[DFT-r2SCAN] BBa3FO4 (No. 140) (remark: without LO-TO splitting): highest-frequency Γ mode without LO–TO splitting = 799 cm-1
[DFT-r2SCAN] bismuth trioxide (Bi2O3) (No. 205) (remark: without LO-TO splitting): highest-frequency Γ mode without LO–TO splitting = 633 cm-1
[r2SCAN+U] O3ThV (No. 62) (remark: without LO-TO splitting): highest-frequency Γ mode without LO–TO splitting = 568 cm-1
[r2SCAN+rVV10] BaLi2Sn2Te4 (No. 166) (remark: without LO-TO splitting): highest-frequency Γ mode without LO–TO splitting = 304 cm-1